DFT results

MACE-MPA-0 (machine-learned potential) predicts that RhCoCuAl (No. 216) has a polycrystalline longitudinal sound velocity of 5.655 km/s, a transverse sound velocity vt of the polycrystalline aggregate of 2.841 km/s and an elastic-constant Debye temperature TD of 407.2 K.
GGA-PBE predicts that Sr2CeWS6 (P4/mmm) (at 8 GPa) (remark: doubtful) has a magnetic moment of 0.0 μB per atom.
GGA-PBE gives SrIn2SbP (No. 186) (uniaxial strain ε = +0.5% along [0001]) an energy difference ΔE with respect to the unstrained lattice of 0.146 meV/atom and an applied uniaxial stress (σ > 0 for tension) of 0.317 GPa.
PET-OMat-S (machine-learned potential) gives MgSnSTe (P4/mmm) an atomic volume of 26 Å³ per atom.
HSE06@PBE predicts that Hg4SnGeSe8 (C2) has a calculated Eg (direct) of 0.983 eV.
TPSS predicts that Mg4HfTiO8 (No. 17) (remark: doubtful) has an electron effective mass of 4.95 m0.
GGA-PBE predicts that NbSTe (No. 216) has a density of states within about 0.4 eV of the Fermi energy of 0.693 states/eV per atom.
r²SCAN predicts that hafnium orthosilicate (HfSiO4) (No. 166) ((0001) biaxial strain, ε = +1.5%) (remark: doubtful) has a mh* (harmonic average over directions) of 1.892 m0.
DFT-LDA predicts that ordered MnS0.5Se0.5 (No. 12) (uniaxial strain ε = -0.8% along [001]) has a magnetic moment of 0.0 μB per atom.
optB88-vdW predicts that MoTiS4 (No. 164) (remark: doubtful: it includes the strain energy of another functional's geometry) has a formation energy of -1.2 eV atom⁻¹.
DFT-LDA gives SnZnO2 (No. 156) (fixed CdZnO2 cell) a calculated band gap of 0.0 eV.
GGA-PBEsol gives BaSnHf2O6 (No. 25) a formation energy of -3.1 eV atom⁻¹.